Ag5O6I (No. 167), Hg_Ag (9-fold site), 1 out of 10; DFT (PBEsol); length of lattice vector a: 5.843 angstrom; lattice constant c: 32.89 angstrom; average distance from the dopant site to its 9 nearest neighbors: 2.678 angstrom; change in average atomic volume: 1.490 %
In4GaPAs4 (No. 8); DFT (PBE); theoretical energy gap: 0.0 eV
AgBiPI (No. 160), (11-20) facet, film 8.1 angstroms in thickness; hybrid DFT (HSE06); CBM depth below vacuum: 4.1 eV
In2GaSc2AlN6 (No. 8); DFT (PBE); formation energy per atom: -0.8 eV atom⁻¹
rock-salt ScN (Fm-3m), (110) surface, 9.5 Å film; DFT (PBEsol); surface formation energy: 2.9 J/m2
Nb4Te3SSe4, two-dimensional (2D) nanosheet; DFT (LDA); ⟨d_NN⟩: 2.566 angstrom; vertical distance between the top and bottom atoms: 3.557 angstrom; length of lattice vector a: 6.865 angstrom; average distance between S and its 3 nearest neighbours: 2.419 angstrom; average distance between Te and its 3 nearest neighbours: 2.769 angstrom
Ge3Si3N8 (No. 146), Ga_Ge, 1 out of 6; DFT (r2SCAN); length of lattice vector a: 9.387 angstrom; lattice constant c: 5.761 angstrom; average distance from the dopant site to its 4 nearest neighbors: 1.894 angstrom; change in average atomic volume: 0.854 %
BaCd2P2 (No. 164), (10-11) facet, film 10.3 angstroms in thickness; DFT (PBE); CBM depth below vacuum: 2.7 eV
NiCu5 (No. 12), (100) facet, film 6.1 angstroms in thickness; DFT (PBEsol); D(E) averaged from about 0.2 eV below to about 0.2 eV above E_F: 0.490 states/eV per atom
Zn3CS (No. 155), C_i^{×}, supercell of 30 atoms; HSE06@PBE; theoretical widest band gap in the vicinity of the Fermi level: 1.214 eV; theoretical E_LUMO − E_HOMO: 1.214 eV
Li2BaSrF6 (P4/mmm), Cd substituting for Li, 25% Cd; DFT (LDA) (remark: doubtful); net μ_spin per cell: 0.375 μB; largest on-site spin moment: 0.184 μB
Sr2Pt5Cd5 (No. 38), V_Sr^{×}, 36-atom supercell, referenced to the pure elements; MACE-MPA-0 (machine-learned potential); E_form: 2.5 eV